DFT results

Calculations on a Ga atom (bonded to 4 O; 3.57 Å from the defect) at an O vacancy holding two H (charge 0; as two H on metals; the missing O was bonded to 2 In, 1 Ga and 1 Zn; nearest metals Ga at 2.1 Å, In at 2.2 Å, Zn at 2.3 Å, In at 2.5 Å and Zn at 3.2 Å) in amorphous form of InGaZnO4 with r2SCAN meta-GGA (remark: such values missed their lab check; a learned potential made the glass) yield a C_Q (e²qQ/h) of ⁷¹Ga of -22.0 MHz and a quadrupolar asymmetry parameter ηQ of 0.53.